compound  symmetry  system  functional  remark  result
HgZnSeTe  P3m1  -  GGA-PBEsol  -  lowest optical-branch frequency at the BZ center (negative for an imaginary mode) 24.34 cm⁻¹
1T-platinum(IV) selenide  -  two-dimensional crystal, 3 ML  LDA+SOC  doubtful  density of electronic states g(E) within roughly 0.2 eV on either side of the Fermi level 0.187 states/eV per atom
Mg$_{2}$Sb$_{3}$ (magnesium antimonide)  P$\bar{3}$m1  -  GGA-PBE  -  density of electronic states g(E) within roughly 0.2 eV on either side of the Fermi level 0.342 states/eV per atom
L11 PtPd(11$\bar{2}$0)  -  thickness t = 5.5 Å  GGA-PBEsol  -  mean nearest-neighbour distance 2.601 Å; slab thickness between the outermost nuclei 4.140 Å; minimum interatomic distance 2.551 Å